Simulation summary

scalar-relativistic LDA predicts that a two-atom system of uncharged Br and Cd in free space (lowest electronic state found, relative to the separate atoms) (remark: not checked against measurements) has an interaction energy (1.3 Å apart) of 48.48 eV, an interaction energy (1.4 Å apart) of 31.15 eV, an interaction energy (1.5 Å apart) of 19.69 eV, an interaction energy (1.6 Å apart) of 12.03 eV, an interaction energy (1.8 Å apart) of 3.491 eV and an interaction energy (2 Å apart) of -0.210 eV.